DFT results

TiMoCu4Ag2 (space group P-4m2)
functional: SevenNet-0 (machine-learned potential)
bulk modulus: 122 GPa

ZnSnS3 (space group R-3)
functional: r2SCAN+D3(BJ)
hole mass (harmonic mean over directions): 0.539 m_e

ZnIrF6 (space group R-3)
functional: DFT (r2SCAN)
density: 6.204 g/cm³
mean distance to the nearest neighbour: 1.954 Å
lattice constant a: 4.997 Å
lattice constant c: 13.80 Å
mean distance from the Zn site to its 6 nearest neighbours: 2.020 Å

ZnV2O6 (space group Amm2)
functional: DFT (PBEsol)
remark: doubtful
hole mass (harmonic mean over directions): 1.659 m_e